DFT results

r²SCAN+SOC predicts that Sb at the Ge position (site 3 of 4) in GeSiC (P1) (1/8 substitution) (remark: doubtful: it includes the strain energy of another functional's geometry) has a substitution energy of 1.25 eV.
r²SCAN predicts that Bi at the Si position in Mn3Fe2Si3 (P6_3/mcm) (8.33% Bi-doped) has an electronic density of states near the Fermi level (within about 0.4 eV) of 0.486 states/eV per atom, an electron spin polarization in an energy window around EF of -34.69 %, a net magnetic moment of the simulation cell (spin only) of 52.98 Bohr magnetons and a largest on-site spin moment of 3.492 Bohr magnetons.
r²SCAN+rVV10 gives a neutral native B interstitial in r-boron nitride (50-atom simulation cell) a maximum host-atom displacement Δr_max of 0.373 angstrom.
OFR2 predicts that a slab model of the (10-10) surface of TiTaAl (ca. 8 Å thick, outermost aluminum exchanged for gallium) has a work function Φ of 3.93 eV.
r²SCAN+rVV10 gives Li at the Cu position in Ca4Cu (Cc) (1/6 substitution) a substitution energy of -0.01 eV.
GGA-PBEsol gives Rb at the K position in Fr2KFeF6 (Fm-3m) (1/4 substitution) a cell length a of 9.121 angstrom, an average nearest-neighbor distance at the 6-coordinate dopant site of 2.627 angstrom and a per-atom volume change ΔV/V0 of 1.258 %.
LDA gives Y2TiNbGe2 (P-4m2) an electronic density of states near the Fermi level (within about 0.4 eV) of 0.868 states/eV per atom.
r²SCAN gives Ir2Co2PbGeO12 (P31m) a density of 8.661 g/cc, an avg. NN distance rNN of 1.919 angstrom, a cell length a of 4.917 angstrom, a c of 8.918 angstrom, a mean interatomic distance between lead and its 6 nearest neighbouring atoms of 2.278 angstrom and a mean interatomic distance between germanium and its 6 nearest neighbouring atoms of 1.917 angstrom.
r²SCAN+rVV10 gives a (010)-oriented surface of Ba6PtS5 (C2/m) (thickness t = 6.7 Å) a specific surface energy of 0.91 J/m^2.
r²SCAN gives a (100)-oriented surface of Hf3NiGe2 (Pnma) (thickness t = 15.9 Å) a work function Φ of 4.25 eV.
SevenNet-0 (machine-learned potential) gives the (001) surface of MnPt2Cu6 (C2/m) (11.1 Å film) (remark: not the ground state) a specific surface energy of 1.21 J/m^2.
LDA predicts that NaBaSrO6At (F-43m) has a hole effective mass mh* harmonically averaged over directions of 1.376 mₑ.